Simulation summary

## oxygen-vacancy–nitrogen complex near the interface of an amorphous HfO2 film on amorphous In2O3, 2.4 Å deep in a-In2O3, measured from interface 1
TASK results
remark: one site in one model; the glass itself may hold the carrier; includes a wider rearrangement of the stack; the same calculation in HSE06 missed its lab check
transition level above valence band of amorphous In2O3 (+4/+2): 1.17 eV
transition level above valence band of amorphous In2O3 (+2/-1): 1.26 eV